{"formula": "Rb3ClBr2", "sg": "P-3m1, no. 164", "xc": "HSE", "computed minimum direct band gap [eV]": 5.508}
{"formula": "CsSnBr3", "sg": "I4/mcm", "xc": "SCAN+rVV10", "computed minimum direct band gap [eV]": 0.726}
{"formula": "Bi2S2Se", "sg": "Immm, no. 71", "xc": "HSE", "computed minimum direct band gap [eV]": 1.452}
{"formula": "In3Al4P4As3", "sg": "R3m, no. 160", "case": "on the lattice of In3Al4P4Sb3", "xc": "r2SCAN+SOC", "computed minimum direct band gap [eV]": 0.539}